First-principles data

Crystal  Space group  System  Method  Remark  Result
Si3Ge7  Cm  -  PET-MAD-S 1.6 (machine-learned potential)  without LO-TO splitting  highest phonon wavenumber at q = 0 (without LO–TO splitting) 469 cm^-1
hafnium zirconium nitride HfZrN  Cmmm  -2% axial strain in the [010] direction  GGA-PBEsol  -  minimum optical phonon frequency ω_min at the Γ point (imaginary modes negative) 34.52 cm^-1